First-principles data

Crystal	Space group	System	Theory	Result
CoNi	Pmma	partner: MgO(001)	r2SCAN meta-GGA	work of adhesion to MgO(001) by r2SCAN 1.71 J/m²; wetting ratio with MgO(001) by r2SCAN 0.32
ScZrTiOs$_{3}$	P4mm	partner: MgO(001)	r2SCAN meta-GGA	work of adhesion to MgO(001) by r2SCAN 2.24 J/m²
YZr$_{8}$Al$_{3}$	P4/mmm	partner: MgO(001)	r2SCAN meta-GGA	work of adhesion to MgO(001) by r2SCAN 1.71 J/m²
Ti$_{4}$C$_{3}$N	R-3m	partner: MgO(001)	r2SCAN meta-GGA	work of adhesion to MgO(001) by r2SCAN 1.93 J/m²; wetting ratio with MgO(001) by r2SCAN 0.58; energy of the interface with MgO(001) by r2SCAN 0.83 J/m²
Sc5Co2Bi	P4/mmm	partner: MgO(001)	r2SCAN meta-GGA	work of adhesion to MgO(001) by r2SCAN 1.44 J/m²
Hf$_{9}$HgSn$_{2}$	P4/mmm	partner: MgO(001)	r2SCAN meta-GGA	work of adhesion to MgO(001) by r2SCAN 1.95 J/m²